Simulation summary

Cl substituting for Co at the coincidence interface of Si-terminated CoSi2(111) with Ta-terminated WC-type TaN(0001), area per solute 0.86 nm², supercell with 7:12 surface cells, rotation angle 10.9°, in-plane strains in TaN of -2.2% and -2.2% / RPBE (remark: not checked against measurements; an idealized interface, with no sites tried inside the TaN; the solute relaxes over 1 Å off that site) / segregation energy from a substitutional site in bulk CoSi2 (negative if bound) (most stable site) -0.56 eV
Si substituting for Co at the Σ9 (221)[1-10] symmetric tilt grain boundary in fluorite CoSi2, substituting on the most open Co site, one antisite atom per 1.27 nm² / r2SCAN (remark: not checked against measurements) / segregation energy from a substitutional site in bulk CoSi2 (negative if bound) -0.22 eV
Si substituting for Co at the coincidence interface of Si-terminated CoSi2(111) with Si-terminated 3C-SiC(111), one antisite atom per 1.10 nm², 9:13 coincidence of surface cells, 13.9° rotation, SiC strained by 1.5% and 1.5% / PBEsol (remark: not checked against measurements; an idealized interface, with no sites tried inside the SiC) / segregation energy from a substitutional site in bulk CoSi2 (negative if bound) (most stable site) -0.23 eV
C substituting for Si at the coincidence interface of Si-terminated CoSi2(111) with Ru(0001), substituting on the most compressed Si site, one solute atom per 0.86 nm², matched at 7:13 surface cells, rotated by 5.2°, Ru strained by 2% and 2% / r2SCAN (remark: not checked against measurements; an idealized interface, with no sites tried inside the Ru) / segregation energy from a substitutional site in bulk CoSi2 (negative if bound) -0.63 eV